Simulation summary

- NiP4 (C2/m): r²SCAN Ni 3d partial density of states at the Fermi level per eV per Ni atom 0.84, P 3p partial density of states at the Fermi level per eV per P atom 0.30
- Pd8Sb (I4/mmm): r²SCAN plasma frequency ω_p 4.81 eV, root-mean-square Fermi velocity 3.66 ×10⁵ m/s, electrical resistivity times electron MFP 9.39 ×10⁻¹⁶ Ω m², ħω_p,min 4.68 eV, max. plasma freq. 5.06 eV, resistivity scaling figure of merit ρλ for the best axis 8.64 ×10⁻¹⁶ Ω m²
- OsNaOCl4 (C2/m, monoclinic): HSE calculated minimum vertical gap between the valence and conduction bands 1.52 eV
- Nb4Fe2BaO14 (P-1, triclinic): HSE calculated energy band gap 4.0 eV
- CaPt2GaSn (P4/nmm), 119Sn Mössbauer spectrum: r²SCAN isomer shift (IS) at the Sn site relative to CaSnO3 or SnO2 1.63 mm/s, tin quadrupole splitting Δ 0.54 mm/s, electric field gradient (EFG) V_zz at tin nuclei -6.52 ×10²¹ V/m², Sn-site field-gradient asymmetry parameter 0.00
- Nd3Ba3NaSi6O20 (Ama2, orthorhombic): r²SCAN DOS effective mass m_d* of the conduction band 0.51 m0, N_c at room temperature 9e+18 per cm³, CB1–CB2 separation 0.43 eV, hole effective mass 14 m0, density of states effective mass of holes 12 m0, valence band effective density of states N_v at room temperature 1e+21 per cm³
- CoLa (R-3m, rhombohedral): r²SCAN+rVV10 real permittivity ε′ at 633 nm 5.1, Im(ε) at 633 nm 22
- Cr3AlZn2S8 (R-3m, rhombohedral): r²SCAN DOS effective mass m_d* of the conduction band 0.76 m0, N_c at room temperature 1.7e+19 per cm³, CB1–CB2 separation within the CBM spin channel 0.32 eV, hole effective mass 2.3 m0, density of states effective mass of holes 4.1 m0, valence band effective density of states N_v at room temperature 2.1e+20 per cm³
- HfGaCl5 (C2/c, monoclinic): r²SCAN+rVV10 shifted to the HSE06 gap n at 589 nm along the indicatrix axis 13° from the crystallographic c axis 1.95, refractive index at 589 nm in a direction 36° from the a axis 2.07, refractive index along the b axis at 589 nm 2.08
- SmVO4 (I41/a): r²SCAN elastic constant C11 240 GPa, elastic constant C12 126 GPa, elastic constant C13 106 GPa, elastic constant C33 216 GPa, elastic constant C44 61.0 GPa, elastic constant C66 77.5 GPa
- Ni2ZnSe3 (P-3m1, trigonal): r²SCAN mean imaginary part of the interband dielectric function from 800 to 2500 nm 30
- NiTa2Ge (P2_1/m, monoclinic): r²SCAN reflectance at 450 nm 44 %, reflectance at 550 nm 47 %, reflectance at 633 nm 49 %, reflectance at 650 nm 50 %
- ZnYCsBr6 (P312, trigonal): r²SCAN+rVV10 shifted to the HSE06 gap static refractive index n(0) 1.76, optical permittivity ε_opt 3.11, refractive index at 589 nm 1.80, birefringence Δn at long wavelengths 0.020, birefringence value (Δn) at λ = 589 nm 0.025, ν_d 28
- ordered Ta0.5Nb1.5Ni (Fmm2, orthorhombic): r²SCAN plasma frequency ω_p 3.80 eV, root-mean-square Fermi velocity 2.81 ×10⁵ m/s, electrical resistivity times electron MFP 10.2 ×10⁻¹⁶ Ω m², ħω_p,min 3.43 eV, max. plasma freq. 4.29 eV, resistivity scaling figure of merit ρλ for the best axis 8.45 ×10⁻¹⁶ Ω m²
- C16H12Cd3N2O16 (P-1, triclinic): r²SCAN+rVV10 modulus of rigidity (G) 15.3 GPa, elastic modulus 39.6 GPa, Poisson's ratio σ 0.30, ρ_calc 2.79 g/cc, bulk modulus of elasticity 28.5 GPa, universal elastic anisotropy index 3.6
- FeWTa6 (I4/mmm, tetragonal): r²SCAN modulus of rigidity (G) 79.5 GPa, elastic modulus 212 GPa, Poisson's ratio σ 0.33, ρ_calc 16.3 g/cc, bulk modulus of elasticity 210 GPa, universal elastic anisotropy index 0.08
- IrY7Br12 (R-3, rhombohedral): r²SCAN+rVV10 energy above the ground-state hull 3 meV/atom, E_coh 4.66 eV per atom, ρ_calc 4.73 g/cc, ΔH_f (incl. SOC) -1.871 eV per atom
- Rb2Ba3Cu2Sb2S10 (C2/m): r²SCAN+rVV10 K_0 35 GPa
- Sr2IrGa3 (P63/mmc): r²SCAN Bader volume averaged over Sr sites 18.4 Å3, Bader volume averaged over Ir sites 27.0 Å3, Bader volume averaged over Ga sites 21.1 Å3
- Bi2RaLi4 (R-3m, rhombohedral): r²SCAN+rVV10 energy above the ground-state hull 0.0 meV/atom, E_coh 2.67 eV per atom, ρ_calc 5.94 g/cc, ΔH_f (incl. SOC) -0.757 eV per atom
- K2NpO6 (C2/m, monoclinic): r²SCAN shifted to the HSE06 gap static refractive index n(0) 1.73, optical permittivity ε_opt 3.00, refractive index at 589 nm 1.79, birefringence Δn at long wavelengths 0.233, birefringence value (Δn) at λ = 589 nm 0.228, direct absorption edge (α = 1 μm⁻¹) 2.89 eV
- ordered Cs0.5Li0.5FeCl3 (P1, triclinic): HSE calculated minimum vertical gap between the valence and conduction bands 3.75 eV
- Al3Cu2Fe2 (Cmmm, orthorhombic): r²SCAN shortest Cu–Cu distance 2.41 angstrom, shortest Fe–Fe distance 2.44 angstrom, nearest-neighbour Cu–Al distance 2.55 angstrom, shortest Al–Al distance 2.61 angstrom
- NiV3Ti2 (R-3m, rhombohedral): r²SCAN occupation n_3d per Ti atom 2.9, centre of gravity of the occupied Ti 3d states with respect to the Fermi energy -1.35 eV, occupation n_3d per V atom 4.1, centre of gravity of the occupied V 3d states with respect to the Fermi energy -1.54 eV, occupation n_3d per Ni atom 8.7, centre of gravity of the occupied Ni 3d states with respect to the Fermi energy -2.73 eV